{"compound": "Mg₂MnN₃ (magnesium manganese nitride)", "space_group": "P-1, No. 2", "system": "-3% [001] uniaxial strain", "method": "SOGGA11", "maximum local spin moment [μ_B]": 0.857}
{"compound": "wurtzite-stannite Cu₂FeSiSe₄", "method": "PBEsol", "remark": "not the ground state", "maximum local spin moment [μ_B]": 3.079}
{"compound": "Ba₂NbMoO₆ (barium niobium molybdenum oxide)", "space_group": "Fm-3m, No. 225", "system": "at p = 10 GPa", "method": "OFR2", "remark": "not the ground state; doubtful", "maximum local spin moment [μ_B]": 0.320}
{"compound": "Ba₂ULi₂S₅ (barium uranium lithium sulfide)", "space_group": "C2/m, No. 12", "method": "r2SCAN", "maximum local spin moment [μ_B]": 1.908}